{"compound": "PbTlI3", "space_group": "Cmcm, No. 63", "method": "DFT-r2SCAN", "formation enthalpy [eV/atom]": -0.77}
{"compound": "Be2Y2O5", "space_group": "P-1, No. 2", "method": "DFT-HSE06", "calculated VBM–CBM gap [eV]": 5.67}
{"compound": "Cu3PdO4", "space_group": "P2/c", "method": "DFT-r2SCAN", "density ρ [g/cm^3]": 6.71, "E_hull (compound itself excluded from the hull) [meV/atom]": 1, "energy of cohesion [eV/atom]": 4.13}
{"compound": "TiTeI", "space_group": "R3m, No. 160", "method": "r²SCAN+rVV10", "remark": "the magnetic order is undecided", "maximum on-site magnetic moment [μ_B]": 0.89, "magnetic polarization J [T]": 0.00, "magnetic energy difference ΔE = E_other − E_FM (lowest-energy other order) [meV per magnetic atom]": -1}